- triclinic C6H18FeHgN4S5Sb2 in P-1: r2SCAN+rVV10 d_NN(N–H) 1.02 Å, d_NN(H–C) 1.09 Å, d_NN(N–C) 1.47 Å, d_NN(N–Fe) 2.08 Å, d_NN(Fe–S) 2.35 Å, d_NN(Sb–S) 2.41 Å
- orthorhombic Mg5Sn2Si2 in Cmce: r2SCAN smallest silicon–silicon separation d_min 2.37 Å, d_NN(Mg–Si) 2.72 Å, d_NN(Mg–Sn) 2.94 Å
- orthorhombic Y2Zn3 in Fdd2: r2SCAN smallest zinc–zinc separation d_min 2.55 Å, d_NN(Y–Zn) 3.00 Å
- rhombohedral Li8PuO6 in R-3: r2SCAN d_NN(Li–O) 1.88 Å, d_NN(Pu–O) 2.24 Å
- orthorhombic Sr2AgIn2 in Amm2: r2SCAN d_NN(Ag–In) 2.88 Å, d_NN(Sr–Ag) 3.39 Å, d_NN(Sr–In) 3.39 Å
- orthorhombic Rb2CoCrSe4 in Fddd: r2SCAN+rVV10 d_NN(Cr–Se) 2.32 Å, d_NN(Co–Se) 2.36 Å, d_NN(Rb–Se) 3.49 Å
- hexagonal Hf6ZnSe2 in P-62m: r2SCAN d_NN(Hf–Zn) 2.62 Å, d_NN(Hf–Se) 2.77 Å
- tetragonal NbSe4 in P4/mcc: r2SCAN smallest selenium–selenium separation d_min 2.52 Å, d_NN(Nb–Se) 2.69 Å
- tetragonal NaAgCuF6 in P42nm: r2SCAN+U d_NN(Cu–F) 1.87 Å, d_NN(Ag–F) 2.09 Å, d_NN(Na–F) 2.18 Å
- orthorhombic RhPtP in Pcca: r2SCAN d_NN(Rh–P) 2.36 Å, d_NN(Pt–P) 2.42 Å
- Ca3Ni2Zn2As4 in P-3m1: r2SCAN d_NN(Ni–As) 2.34 Å, d_NN(Zn–As) 2.47 Å, d_NN(Ca–As) 2.98 Å, d_NN(Ca–Ni) 3.12 Å
- monoclinic K2PrNdSe4 in P2/m: r2SCAN+rVV10 d_NN(Nd–Se) 2.97 Å, d_NN(Pr–Se) 2.99 Å, d_NN(K–Se) 3.29 Å